Computed values

Q: What does TM give for chlorine on the sulfur site (next to 3 Sn) in Sn3WS4Se4 (#160) (1 out of 8) (remark: doubtful: it includes the strain energy of another functional's geometry)?
A: The substitutional energy is -1.15 eV.

Q: What does DFT (PBEsol) give for tin on the germanium site (4-fold site) in GaCo4Y2Ge3 (#21) (1 out of 9)?
A: The substitutional energy is 0.71 eV.

Q: What does r2SCAN meta-GGA give for aluminum on the gallium site (site 1 of 2) in barium gallate (BaGa2O4) (#9) (1 out of 8)?
A: The substitutional energy is -2.90 eV.

Q: What does rVV10 give for Cu substituting for Zn in LiZnCl3 (Cmc21) (1 in 6)?
A: The substitutional energy is 2.28 eV.

Q: What does r2SCAN meta-GGA give for chlorine on the oxygen site (site 2 of 6) in Ti3NbO8 (#25) (1 out of 16) (remark: doubtful)?
A: The substitutional energy is 2.79 eV.

Q: What does DFT (PBEsol) give for tellurium on the antimony site (site 4 of 4) in Al2Ga5Sb7 (#119) (1 out of 14) (remark: doubtful)?
A: The substitutional energy is 0.33 eV.

Task: estimate the r2SCAN meta-GGA result for arsenic on the oxygen site (site 1 of 5) in CaGe2O5 (#2) (1 out of 20).
Answer: substitutional energy 7.08 eV

Task: estimate the r2SCAN meta-GGA result for gold on the silver site in Al3Ag2Sr (#191) (1 out of 12).
Answer: substitutional energy -0.88 eV

Q: What does MACE-MPA-0 (machine-learned potential) give for arsenic on the germanium site in Ac2GeI2 (#166) (1 out of 7) (remark: doubtful: it includes the strain energy of another functional's geometry)?
A: The substitutional energy is -1.74 eV.

Task: estimate the SevenNet-l3i5 (machine-learned potential) result for zinc on the tin site in BiSn2Pd9 (#123) (1 out of 4).
Answer: substitutional energy 0.68 eV

Task: estimate the r2SCAN meta-GGA result for yttrium on the calcium site in CoCa2Si2O7 (#113) (1 out of 8).
Answer: substitutional energy 0.57 eV

Task: estimate the HSE06 hybrid DFT result for manganese on the vanadium site in K2H2VOF5 (#15) (1 out of 4).
Answer: substitutional energy 2.68 eV

Task: estimate the r2SCAN meta-GGA result for manganese on the tungsten site in WV6Ge (#200) (1 out of 4).
Answer: substitutional energy -0.18 eV

Task: estimate the PET-OMat-S (machine-learned potential) result for arsenic on the sulfur site (site 3 of 4) in NbRbS3 (#8) (1 out of 18).
Answer: substitutional energy 1.55 eV

Task: estimate the DFT-LDA result for bismuth on the mercury site in HgCuAgSiSe4 (#82) (1 out of 4) (remark: doubtful: it includes the strain energy of another functional's geometry).
Answer: substitutional energy 0.95 eV

Q: What does DFT (PBEsol) give for Bi substituting for As (site 1 of 3) in B6PAs3Sb2 (P3m1) (1 in 12)?
A: The substitutional energy is 2.11 eV.

Q: What does revTPSS give for Cl substituting for O in Ag5Pb2O6 (P-31m) (1 in 12) (remark: doubtful: it includes the strain energy of another functional's geometry)?
A: The substitutional energy is 1.05 eV.

Task: estimate the MACE-MPA-0 (machine-learned potential) result for Ge substituting for In in Ni6In2N (Fm-3m) (1 in 8).
Answer: substitutional energy -0.18 eV

Task: estimate the HSE06 hybrid DFT result for chlorine on the bromine site in TiTlCs2Br6 (#139) (1 out of 18).
Answer: substitutional energy -0.43 eV

Task: estimate the r2SCAN meta-GGA result for rhenium on the tin site in SnSb2Te4 (#166) (1 out of 4) (remark: doubtful: it includes the strain energy of another functional's geometry).
Answer: substitutional energy 2.88 eV

Q: What does MACE-MPA-0 (machine-learned potential) give for phosphorus on the sulfur site in Pt3PdS4 (#84) (1 out of 16)?
A: The substitutional energy is 0.07 eV.

Task: estimate the DFT (PBEsol) result for vanadium on the tantalum site in calcium pyrotantalate (Ca2Ta2O7) (#12) (1 out of 6).
Answer: substitutional energy 1.48 eV

Task: estimate the r²SCAN+SOC result for Au substituting for Pd in L12 PdCu3 (Pm-3m) (1 in 8).
Answer: substitutional energy 0.05 eV

Q: What does HSE06 hybrid DFT give for lead on the silicon site (site 2 of 2) in ordered TiPtGe0.25Si0.75 (#121) (1 out of 6) (remark: doubtful: it includes the strain energy of another functional's geometry)?
A: The substitutional energy is 1.75 eV.

Q: What does DFT (PBEsol) give for indium on the mercury site in HgK2SiTe4 (#121) (1 out of 4)?
A: The substitutional energy is -0.08 eV.

Q: What does HSE06+D3(BJ) give for germanium on the aluminum site in AlSBr (#12) (1 out of 12) (remark: doubtful: it includes the strain energy of another functional's geometry)?
A: The substitutional energy is 3.21 eV.

Task: estimate the PBEsol+D3(BJ) result for aluminum on the zinc site in ordered Cd0.5Zn0.5O (#115) (1 out of 8) (remark: doubtful: it includes the strain energy of another functional's geometry).
Answer: substitutional energy -3.72 eV

Task: estimate the HSE06 hybrid DFT result for silicon on the aluminum site (next to 6 Al, 4 Cu and 4 Rh) in Al3Cu2Rh (#123) (1 out of 12).
Answer: substitutional energy 1.08 eV

Task: estimate the PET-OMAD-S (machine-learned potential) result for selenium on the sulfur site (next to 5 Cd and 1 Sn) in SnCd3S4 (#123) (1 out of 16).
Answer: substitutional energy 0.15 eV

Task: estimate the DFT-LDA result for gold on the palladium site in Al4Ga2PdLa (#123) (1 out of 4) (remark: doubtful: it includes the strain energy of another functional's geometry).
Answer: substitutional energy 0.81 eV

Task: estimate the HSE06 hybrid DFT result for lead on the gallium site (site 2 of 5) in ordered In0.375Ga0.625As0.875Sb0.125 (#1) (1 out of 10) (remark: doubtful: it includes the strain energy of another functional's geometry).
Answer: substitutional energy 1.67 eV

Task: estimate the PET-MAD-S 1.6 (machine-learned potential) result for arsenic on the tellurium site (next to 2 Cd and 2 Hg) in ordered Cd0.8Hg0.2S0.6Te0.4 (#8) (1 out of 6).
Answer: substitutional energy 0.98 eV